Computed values

One impact of a neutral 8 eV He atom on bare (100) face of W (incident along the normal, on a line that passes 1.63 Å from W at the top and 1.06 Å from W 1.5 Å below the top, slab at 0 K) was studied in r²SCAN molecular dynamics (remark: not checked against measurements; one trajectory, not a mean), where its final number of broken substrate bonds equals 0.00. Within RPBE//PBE0-D3(BJ), the gas-phase reaction AlH2(iPr-amd) → AlH(CH3CH(CH3)NC(CH2)NCH(CH3)CH3) + H2 (iPr-amd: N,N'-diisopropylacetamidinate) (remark: not checked against measurements) is found to have a reaction enthalpy at 298 K of 143.5 kJ mol⁻¹. Within DFT (r2SCAN), an O atom (bonded to 2 Ta at 1.83 to 2.02 Å with an angle of 139°; 4.0 Å into the amorphous Ta2O5 from the electrode's outer plane) in a stack of TiN(001)/amorphous Ta2O5/TiN(001) with an excess of 5.2 O atoms nm⁻² (remark: one small model of the interface) is found to have a net atomic charge of O from Bader analysis of the ground state of -1.17 e and an electron gain on the core-hole atom in bands within about 1 eV of the Fermi level of 0.00. Ti substituting for Si at the metastable form of the coincidence interface of C54 TiSi2(001) with N-terminated TiN(111) (most stable site, one antisite atom per 1.38 nm², matched at 7:19 surface cells, rotated by 4.2°, TiN strained by -3.1% and -3.6%, with a the shortest axis and c the longest) was studied in DFT (r2SCAN) (remark: an idealized interface, with no sites tried inside the TiN; the clean interface may be only metastable), where its closest Ti-N contact of the antisite atom equals 1.97 Å, its closest Ti-Si contact of the antisite atom equals 2.69 Å, its Bader charge of the antisite Ti atom equals 1.58 e, its m_Hirshfeld(Ti antisite) equals 0.00 μB and its Voronoi polyhedron volume, Ti antisite equals 12.7 Å³. Within PBE0-D3(BJ)//ωB97X-D3(BJ), the gas-phase dissociative electron attachment e⁻ + Sn(OH)(Me-amd) → Sn(OH) + Me-amd⁻ (Me-amd: N,N'-dimethylacetamidinato) (remark: not checked against measurements) is found to have a thermodynamic energy threshold E_thr at 0 K of 1.83 eV. A Zn atom (bonded to 4 O; 3.81 Å from the defect) at an O vacancy holding one H (charge -1; as H on metal; the missing O was bonded to 2 Ga and 1 Zn; nearest metals Zn at 1.7 Å, Ga at 1.8 Å, Ga at 2.6 Å, Zn at 2.9 Å and In at 3.2 Å) in amorphous In-Ga-Zn oxide (In:Ga:Zn = 2:1:2) was studied in HSE06 on r²SCAN geometries (remark: such values missed their lab check; a learned potential made the glass; it may ionize in a larger cell; metals trap two of the electrons, and in HSE06 such forms are almost never as stable as charge +1; includes a lasting rearrangement of the glass), where its ⁶⁷Zn quadrupole coupling constant (C_Q) equals -32.5 MHz. gaseous Si(OH)3(OEt) (name: ethoxytrihydroxysilane) was studied in ωB97M-V//ωB97X-D3(BJ), where its O 2p component of the MO emptied upon vertical ionization equals 71 %, its C 2p component of the MO emptied upon vertical ionization equals 18 %, its H 1s component of the MO emptied upon vertical ionization equals 7 % and its root-mean-square radius of the orbital emptied on vertical ionisation equals 1.6 Å. cubic PdAl2 [Fm-3m] ((111) top surface, current in that plane and perpendicular to [10-1], single crystal with fully diffuse surfaces) was studied in r²SCAN + a Boltzmann size-effect model (remark: not checked against measurements; its bulk resistivity comes from a calculation that missed its lab check), where its square-wire resistivity at 295 K and 5 nm linewidth equals 21.2 μΩ·cm, its square-wire resistivity at 295 K and 10 nm linewidth equals 13.6 μΩ·cm and its square-wire resistivity at 295 K and 20 nm linewidth equals 9.78 μΩ·cm. Al substituting for Cu at the coincidence interface of Al-terminated θ-CuAl2(001) with O-terminated α-quartz SiO2(0001) (one antisite atom per 1.08 nm², matched at 3:5 surface cells, rotated by 15°, SiO2 strained by 3.5% and -0.4%) was studied in DFT (r2SCAN) (remark: this method missed its lab check; an idealized interface, with no sites tried inside the SiO2; the partner has distorted; the conductor would break within itself first; the fracture surfaces are metastable; the bare oxygen-rich face may have a lower form), where its Rice–Wang strengthening energy per antisite atom on the CuAl2 fracture surface (positive if strengthening, negative if embrittling) equals 0.14 eV and its ΔW_sep per area (antisite on the CuAl2 fracture surface) equals 0.02 J/m². The band of the N-H stretch of NH bonded to three Ga (one mode per cell) at the reacting site before the step H* + H* → H2(g) (at two bonded surface atoms (Ga-H and N-H)) on otherwise clean GaN(10-10) (1.3 nm² cell) was studied in r²SCAN+rVV10 (remark: not checked against measurements), where its out-of-plane IR intensity per cell equals 2.7 km/mol. An O atom (neighbours Ga at 1.81 Å (which has 4 O), Ga at 1.85 Å (3 O), Zn at 2.00 Å (4 O); 2.78 Å from the defect) at an O vacancy (charge +1; the missing O was bonded to 1 In, 2 Ga and 1 Zn; nearest metals Ga at 1.7 Å, Zn at 2.2 Å, In at 2.6 Å, Ga at 2.8 Å and Ga at 3.1 Å) in amorphous In-Ga-Zn-O (In:Ga:Zn = 1:3:6) was studied in LAK on r²SCAN geometries (remark: a learned potential made the glass; this form is never the stable one in HSE06), where its s contribution to the local spin moment in the PAW sphere equals 0.004 electrons and its np↑ − np↓ within the atomic PAW sphere equals 0.046 electrons. CH3C(O)CHC(CH2)O* decomposition to CH3CCHC(CH2)O* + O* over Co/Si-terminated CoSi(100) with 15.4 atoms/nm² of predeposited silicon (1.17 nm² cell) was studied in RPBE//rev-vdW-DF2 (remark: the surface itself rearranges; the layer rearranges into a higher form than its reference, and a lower one may exist), where its Ea of the reverse step, with the products adsorbed apart as the reference equals 1.87 eV and its ETS(covered) − ETS(clean), both relative to the gas phase equals -0.78 eV. An O atom (neighbours Ga at 1.81 Å (which has 4 O), Zn at 1.99 Å (3 O), In at 2.11 Å (5 O); 3.18 Å from the defect) at an O vacancy holding one H (charge 0; as H on metal; the missing O was bonded to 1 Ga and 2 Zn; nearest metals Ga at 1.7 Å, Zn at 1.8 Å, Zn at 1.8 Å, In at 3.1 Å and Zn at 3.5 Å) in amorphous InGaZnO4 of low density (5.24 g/cm³) was studied in DFT (r2SCAN) (remark: a learned potential made the glass; it may ionize in a larger cell; this form is never the stable one in HSE06), where its s contribution to the local spin moment in the PAW sphere equals 0.007 electrons and its np↑ − np↓ within the atomic PAW sphere equals 0.041 electrons. Fe on the B site in c-BN (neutral, 5 unpaired electrons) was studied in DFT (r2SCAN), where its Fe–N distance to the 4 nearest N neighbors equals 1.81 Å and its Fe–N bond-stretching stiffness for each of the 4 N atoms closest to Fe equals 22.1 eV/Å². A Si atom (in a molecule with no bond to the surface; bonded to 2 H and 2 N) of intact adsorbed SiH2(NEt2)2 on amorphous SiO2 with 4.1 Si-CH3 per nm² (coverage 0.69 per nm²) was studied in r²SCAN+rVV10 (remark: one small patch, and a learned potential made the glass), where its r(Si-H) equals 1.49 Å, its shortest Si-N bond distance equals 1.71 Å, its Si-N bond length (max) equals 1.72 Å and its height along the surface normal, measured from the adsorbate-free slab's topmost heavy atom equals 2.0 Å. Within DD-PBE0, amorphous In-Ti oxide (In:Ti = 5:1) (remark: a learned potential made the glass; not checked against measurements; larger cells give narrower gaps) is found to have a theoretical energy gap including band-tail states of 3.28 eV. the two-HF pathway for Si–N cleavage of the silicon nitride model cluster Si(NHSiH3)2(OH)-NHSiH3 in water (3 further explicit waters, etchant at 1 mol/L, its parts already together, an alternative to the lowest path found, associative path) was studied in r²SCAN-D4/SMD//B3LYP-D4 (remark: this method missed its lab check; the vibrations don't confirm a saddle; ωB97M-V's Si-N barriers are far below those from measured etch rates), where its maximum Gibbs energy rise from the reactants or any minimum to a later transition state at 25 °C equals 44.5 kJ mol⁻¹. an isolated system of one neutral zinc atom and one neutral platinum atom (lowest electronic state found, relative to the separate atoms) was studied in scalar-relativistic PBE0 (remark: not checked against measurements; lacks spin-orbit coupling, which matters here), where its two-body interaction energy at 1 Å separation equals 175.1 eV, its two-body interaction energy at 1.1 Å separation equals 110.1 eV, its two-body interaction energy at 1.2 Å separation equals 69.59 eV, its two-body interaction energy at 1.3 Å separation equals 43.77 eV, its two-body interaction energy at 1.4 Å separation equals 27.06 eV and its two-body interaction energy at 1.5 Å separation equals 16.24 eV. Within DFT (PBEsol), TiO2:Ge (α-PbO2 structure, 6 Ge_Ti in the 8-f.u. cell) (one quasi-random cell, stress-free) (remark: the same calculation in r2SCAN+rVV10 missed its lab check; these methods wrongly put other TiO2 phases below rutile; the α-PbO2-type cell's phonons weren't tested) is found to have a total-energy difference (this phase minus rutile) of 22.5 meV per formula unit. Within RPBE ΔSCF on r²SCAN+rVV10 geometries, a Ru atom (bonded to 10 C) of gaseous (benzene)(1,3-cyclohexadiene)ruthenium (Ru(C6H6)(chd)) (isolated molecule) (remark: its lab check passed, but lacked some of these elements; its calibration, in a metal, may not carry over; less sure for a transition metal in a compound) is found to have a Ru 3d5/2 ionization potential (IP, relative to vacuum, aligned to one experimental line) of 285.29 eV. Within r²SCAN + SOC + Boltzmann transport with a constant relaxation time, tetragonal Lu2Cu2In [P4/mbm] (r2SCAN structure) (remark: the same calculation in r2SCAN missed its lab check on Hall coefficients for a constant mean free path; so anisotropic that a polycrystal's value can lie far from the mean) is found to have an ordinary RH (B ∥ a, B → 0, 295 K) of 2.37 ×10⁻¹⁰ m³/C, a weak-field ordinary Hall constant at 295 K for a c-axis field (positive if hole-like) of 2.57 ×10⁻¹⁰ m³/C and a low-field ordinary Hall constant at 295 K, averaged over field directions (positive if hole-like) of 2.43 ×10⁻¹⁰ m³/C. the gas-phase dissociative electron attachment e⁻ + Ta(NEt)H3 → Ta(NEt)H2 + H⁻ was studied in r²SCAN-D4//ωB97X-D3(BJ) (remark: not checked against measurements), where its thermodynamic energy threshold E_thr at 0 K equals 2.65 eV. Mo(H2O)(NH)(ads) on β-Mo2N(001) (Mo/N-term.) was studied in r²SCAN+rVV10//rev-vdW-DF2 (remark: the same calculation in rev-vdW-DF2 missed its lab check), where its E_f (vs. Mo(s), NH3(g), H2O(g), H2(g)) equals -0.05 eV. Within DFT (r2SCAN), TaN [Fm-3m] (in shear on (001) along [110], other stresses relaxed) (remark: in r2SCAN the structure is unstable, or nearly so, even before it's strained) is found to have a strain along the plane normal under 16.6% shear of 0.3 %, a strain along the plane normal under 17.5% shear of 0.3 %, a strain along the plane normal under 21% shear of 0.3 %, a strain along the plane normal under 24.5% shear of 0.4 %, a strain along the plane normal under 28% shear of 0.6 % and a strain along the plane normal under 31.5% shear of 0.9 %. Within r²SCAN with semicore states, a Zn atom (bonded to 4 O at 1.89 to 2.04 Å) in amorphous In-Ga-Zn oxide (In:Ga:Zn = 5:1:6) (defect-free, quenched sample 1) (remark: such values missed their lab check; a learned potential made the glass) is found to have a ⁶⁷Zn quadrupole coupling constant (C_Q) of -24.0 MHz. A Cu interstitial in B-Nb2O5 [C2/c] was studied in hybrid DFT (HSE06) (remark: a lower state may be missing; a charge may not be stable; the carriers may be the host's own; this method missed its lab check), where its highest thermodynamically stable charge state equals 5 e. the gas-phase dissociation GaCl(NEtMe) → Ga(NEtMe) + Cl was studied in B2GP-PLYP-D3(BJ)//ωB97X-D3(BJ) (remark: not checked against measurements), where its 0 K bond dissociation energy equals 2.46 eV. Interstitial H (charge +1; 1.6 Å into the amorphous SiO2 from the interface at the Si face (0001) of 4H-SiC; nearest its centre are H at 0.0 Å, C at 1.1 Å and H at 1.8 Å) in a stack of nitrided SiO2 on the 4H-SiC{0001} faces was studied in PBEsol on HSE06 geometries (remark: atoms' shifts narrowly missed their lab check; one small model of the interface), where its defect-induced initial-state C 1s CLS of a single atom at 1.1 Å from the centre of the defect equals -0.14 eV, its defect-induced initial-state O 1s CLS of a single atom at 2.3 Å from the centre of the defect equals 0.30 eV, its defect-induced initial-state O 1s CLS of a single atom at 2.7 Å from the centre of the defect equals 0.32 eV, its initial-state contribution to the defect-induced Si 2p binding-energy shift ΔEB of an individual atom 2.7 Å from the defect center (algebraically lower of 2 distinct shifts at that distance) equals 0.45 eV, its defect-induced initial-state Si 2p binding-energy shift for one atom 2.7 Å from the defect center (higher-valued of 2 site types at that distance) equals 0.52 eV and its defect-induced initial-state Si 2p CLS of a single atom at 3.1 Å from the centre of the defect equals 0.33 eV. Within harmonic transition-state theory on r²SCAN+rVV10//rev-vdW-DF2, decomposition of adsorbed Zn(C2H5)Cl to adsorbed ZnCl and adsorbed C2H5 on the Ru(0001) surface (remark: the same calculation in rev-vdW-DF2 missed its lab check on barriers; only an estimate, as no saddle converged; a reactant or product has no intact minimum) is found to have a 300 °C reverse rate constant per site at unit coverages, log10(k/s⁻¹) of -6.8. Within HSE06+D3(BJ)//r²SCAN+rVV10, a single Rh_ad on bare, dimerized Si(100) (buckled, p(2×2)) (including any reaction with the surface) (remark: the same calculation in r2SCAN+rVV10 missed its lab check; an atom lies within the surface; it reacts with the surface, and a lower structure may well be missing; the program warned about an electronic state) is found to have an atomic binding energy to the surface, referenced to the atom in vacuum (positive if bound) of 4.78 eV. gaseous ReCl5 was studied in PBE0-D3(BJ), where its E(BS singlet) − E(triplet) equals 28.9 kJ mol⁻¹. Within PBEsol on r²SCAN+rVV10 geometries, a (0001)-cut slab of B4 (wurtzite, P63mc) ZnO with 6 cationic layers and vacuum on both sides (2×2 cell, with 2 × (F⁻ added on the positive face and H⁺ added on the negative face) per 36 Å² cell) (remark: not checked against measurements; rough, as the bare film leaves this phase) is found to have a HF uptake energy of the bare film, normalised to the number of charge pairs placed on its faces (negative if favourable) of -2.825 eV.